First-principles data

Task: estimate the RPBE on r2SCAN geometries result for Ni diffusing by the vacancy mechanism in hexagonal NbN [No. 187] (on Nb's site, paired with a vacancy of Nb) (remark: not checked against measurements; activation energies built on it missed their lab check).
Answer: in-plane migration barrier, (001) plane 2.47 eV, upper bound on the migration barrier for three-dimensional diffusion 3.33 eV and peak energy of the highest impurity–vacancy exchange step, measured from the most strongly bound impurity–vacancy pair 1.37 eV

Q: What does RPBE give for N-segregated Cu(111)/wz-AlN(0001) coincidence interface, Al-terminated (one solute atom per 0.72 nm², matched at 13:9 surface cells, rotated by 13.9°, AlN strained by -2.2% and -2.2%) (remark: the same calculation in r2SCAN missed its lab check; an idealized interface, with no sites tried inside the AlN; the conductor would break within itself first)?
A: The Rice-Wang ΔW_sep per solute, solute retained on the cleaved Cu surface (< 0 embrittling) is 0.93 eV.